DFT results

Q: What does r2SCAN+D3(BJ)-ATM give for Mg₃HfZr₂Ir₃Al₃ (Imm2)?
A: The ΔH_mix relative to MgZrIrAl (F4̄3m) and MgHfIrAl (F4̄3m) is -0.109 meV atom⁻¹.